Calculated properties

* KSrGeNbO₆ (F4̄3m, no. 216): DFT (r2SCAN) shear modulus G 124 GPa, modulus of elasticity in tension 306 GPa
* Ca₂CrRe₂O₁₂ (Pbcn, no. 60): DFT (r2SCAN) shear modulus G 9 GPa, modulus of elasticity in tension 21 GPa
* KCuO2 (Cmcm): r2SCAN+U shear modulus G 19 GPa, modulus of elasticity in tension 49 GPa
* CoSbTe (P21/c): DFT (r2SCAN) shear modulus G 71 GPa, modulus of elasticity in tension 173 GPa